First-principles data

[r2SCAN-D4/SMD//B3LYP-D4] aqueous cleavage of the Si-H bond of SiH2(CH3)-H (a cluster model of hydrogen-rich SiC or SiCO) by water, 3 additional explicit water molecules, pure water, direct pathway without an adduct (remark: this method missed its lab check): ΔG_RC relative to isolated reactants (T = 25 °C) = 17.3 kJ/mol, free energy change at 25 °C from the separate reactants to the transition state for Si-O bond making, Si-H bond breaking and 4 H transfers = 118.4 kJ/mol, ΔG_PC relative to isolated reactants (T = 25 °C) = -53.2 kJ/mol
[r2SCAN] InAlP2 in space group P-4m2 doped to 1.4×10²¹ cm⁻³ with Ge on the P sublattice (6.25% of sites), ordered alloy phase, periodic dopants in the neutral charge state, undoped r2SCAN lattice vectors, spin-orbit effects omitted (remark: the same calculation in HSE06 missed its lab check): Drude optical mass parallel to c for the rigid valence bands of the undoped host with the same number of holes = 0.723 m_0, m_opt,⊥c of the pristine host under rigid-band hole doping to the same carrier concentration = 0.680 m_0
[ωB97X-D3(BJ)] gas-phase protolysis MoHCp2F + HF → MoCp2F2 + H2: distance between the newly bonded Mo and F atoms in the first product = 1.98 Å, Mayer bond order (MBO) of the newly formed Mo–F bond in the first product = 0.74, Hirshfeld partial charge on the Mo atom of the first product = 0.60 e, H–H bond distance (new bond, second product) = 0.76 Å, Mayer bond order of the newly formed hydrogen–hydrogen bond in the second product = 1.00
[ωB97M-V//ωB97X-D3(BJ)] formation of Nb(N(CH3)2)Br4 and Al(N(CH3)2)2Br from NbBr5 and Al(N(CH3)2)3 via gas-phase ligand exchange (remark: not checked against measurements): enthalpy change at 298 K from the separated reactants to the singlet activated complex of step 2 of 2 = -107.1 kJ/mol
[harmonic transition-state theory on optB88-vdW//rev-vdW-DF2] the reaction SiH3CH3* → SiH2CH3* + H* on Si-terminated CoSi2(111) precovered with 3.4 acac per nm², 1.49 nm² cell, acac: acetylacetonate (remark: the same calculation in rev-vdW-DF2 missed its lab check on clean surfaces' barriers; the layer has a lower arrangement that the search missed): base-10 logarithm of the reaction probability per incident gas molecule at 300 °C, if not blocked by the layer = -12.8
[ωB97M-V/SMD//B3LYP-D4] the aqueous cleavage of the Mo-O bond of MoO2(OH)-OMoO2OH (a cluster model of MoO3) by HF with H3O⁺, 3 further explicit waters, etchant at 1 mol/L, its parts already together, a path on which the metal first binds the new group (remark: this method missed its lab check; includes the metal's uptake of water; the metal may hold too few waters; forms with a further bridge, which can be much lower, were left out): ΔG_RC relative to isolated reactants (T = 25 °C) = 15.3 kJ/mol, Gibbs free energy change at 25 °C from the separated reactants to transition state 1 (Mo-F bond-forming step) = 15.8 kJ/mol, Gibbs free energy of the first intermediate (bond intact, new non-water ligand on the metal) relative to the separated reactants at 25 °C = -22.9 kJ/mol, Gibbs free energy of the second intermediate (bond intact, new non-water ligand on the metal) relative to the separated reactants at 25 °C = -0.6 kJ/mol, ΔG_PC relative to isolated reactants (T = 25 °C) = -8.7 kJ/mol
[G0W0@ωB97X-D3(BJ)//ωB97X-D3(BJ)] gaseous TaO(NH2)3, name: triamidooxotantalum (remark: not checked against measurements): binding energy of occupied level 1 counted down from the HOMO, degenerate levels counted once = 9.2 eV, binding energy of occupied level 2 counted down from the HOMO, degenerate levels counted once = 10.4 eV, binding energy of occupied level 3 counted down from the HOMO, degenerate levels counted once = 11.3 eV, binding energy of occupied level 4 counted down from the HOMO, degenerate levels counted once = 11.6 eV, binding energy of occupied level 5 counted down from the HOMO, degenerate levels counted once = 13.6 eV, binding energy of occupied level 6 counted down from the HOMO, degenerate levels counted once = 14.1 eV
[PBEsol] polar orthorhombic (Pca21) ZrO2 with Sr on 6.25% of the cation sites and compensating vacancies on 3.12% of the O sites, (001)-oriented film at 0% biaxial strain, single Zr30Sr2O62 special quasirandom structure, lowest unconstrained polarization-switching path found for 32 formula units (remark: not checked against measurements): ΔE_sw (switching barrier) = 26.0 meV per formula unit
[HSE06 ΔSCF] amorphous SiO2 on amorphous InGaZnO4, O atom (bonded to 1 H at 0.97 Å, 1 Zn at 2.12 Å and 2 In at 2.16 to 2.26 Å; bonded to the added H; 2.1 Å into the amorphous InGaZnO4 from the interface) at a Ga vacancy with added 2 H (charge +1; 2.1 Å into the amorphous InGaZnO4 from the interface) in a stack (remark: atoms' shifts narrowly missed their lab check; one small model of the interface; includes a wider rearrangement of the stack; an unsure alignment; atoms move off their sites): ΔBE(O 1s) vs. the interior mean of defect-free amorphous InGaZnO4 = 1.75 eV
[r2SCAN] α-Al2O3 (space group R-3c), N on O's site next to Si on Al's site, charge -2, C1 symmetry, local vibrational mode: the only one, shared by the defect's N and Si (remark: its lab check passed, but had no case like this): ²⁸Si→³⁰Si isotope shift of the harmonic frequency for the defect's Si atom = -7.3 1/cm, ν_harm(¹⁵N) − ν_harm(¹⁴N) for isotopic substitution of the defect N = -21.8 1/cm
[r2SCAN on r2SCAN+rVV10 geometries] non-crystalline As2Se3, reaction Se-Se + HCl → Se-Cl + H-Se of one molecule with one Se-Se bond, at one typical 2.33 Å bond, attacked Se bonded to 1 Se and 1 As, leaving Se bonded to 1 Se and 1 As at 108° to the bond (remark: barely checked against measurements; a learned potential made the glass; probably about 0.2 eV too low, to judge by coupled cluster on molecules; the highest of 2 saddles; a higher saddle may lie on the way): transition-state energy relative to the gas-phase molecule and pristine glass = 1.33 eV, ΔE‡ relative to the molecule's lowest minimum beside the bond = 1.35 eV
[HSE06+rVV10 on r2SCAN+rVV10 geometries] single Hf atom on unsupported 1H-phase MoSe2 monolayer with one substitutional O at an upper-face Se site (remark: not checked against measurements; the highest hop lies on one face, not in the crossing; leaving the opening costs more; at its deepest site the atom has taken the place of one Mo, which it pushed off; a lower state that displaces an atom of the sheet isn't counted): energy barrier for passing through the monolayer from its lowest-energy site = 1.96 eV